DFT results

Crystal, Case, Functional, Defect formation energy [eV]
YFBr2, "neutral Y vacancy in a sheet, 36-atom cell, from the pure elements", HSE06 hybrid DFT, 12.9